{"formula": "Sn3Fe4", "sg": "I4/mmm, #139", "xc": "PBEsol+DMFT", "largest lasting moment of a d shell in the paramagnet [μB]": 2.158, "largest instantaneous moment of a d shell [μB]": 2.496}
{"formula": "Co2ZnMg2O5", "sg": "Imm2, #44", "xc": "PBEsol+DMFT", "largest lasting moment of a d shell in the paramagnet [μB]": 2.858, "largest instantaneous moment of a d shell [μB]": 2.882}
{"formula": "Ni2GeS4", "sg": "I-42m, #121", "xc": "PBEsol+DMFT", "largest lasting moment of a d shell in the paramagnet [μB]": 0.247, "largest instantaneous moment of a d shell [μB]": 1.092, "mass enhancement of the quasiparticles": 1.440}
{"formula": "Co8N", "sg": "Fm-3m, #225", "case": "+4.5% shear deformation between [001] and [110]", "xc": "PBEsol+DMFT", "largest lasting moment of a d shell in the paramagnet [μB]": 1.264, "largest instantaneous moment of a d shell [μB]": 1.773, "mass enhancement of the quasiparticles": 2.498}